With r2SCAN meta-GGA, we obtain for Ru substituting for Ge in Heusler Co2FeGe (1 out of 8) a DOS within ~0.4 eV of EF of 0.324 states/eV per atom, a spin polarization near the Fermi level of -4.54 %, a total magnetization of the cell of 51.86 Bohr magnetons and a maximum local spin moment of 3.181 Bohr magnetons. Calculations on SrRhGe2Si (I4mm) with HISS yield a DOS within ~0.4 eV of EF of 0.297 states/eV per atom. Calculations on Ni substituting for Mo in CGaMo2 MAX phase (P63/mmc, hexagonal) (1 out of 16) with DFT (PBEsol) yield a DOS within ~0.4 eV of EF of 0.542 states/eV per atom. Calculations on a neutral Ga interstitial in AuGaSrZn2 (I4mm, tetragonal) (periodic cell with 25 atoms) with TM yield a DOS within ~0.4 eV of EF of 0.384 states/eV per atom. With DFT (PBEsol), we obtain for HfTiNi2Cu2Ga2 (P-4m2) a DOS within ~0.4 eV of EF of 0.448 states/eV per atom. With HISS, we obtain for neutral antisite Sn on the Hf sublattice (site 2 of 2) in Hf2Se8SnZr (P2/m, monoclinic) (periodic cell with 24 atoms) a DOS within ~0.4 eV of EF of 0.091 states/eV per atom. With DFT-LDA, we obtain for Al substituting for Ga (site 1 of 2) in AgGa2Se4 (I-4) (1 in 10) a DOS within ~0.4 eV of EF of 0.627 states/eV per atom. With OFR2, we obtain for Au8BiCu4 (C2/m, monoclinic) a DOS within ~0.4 eV of EF of 0.370 states/eV per atom.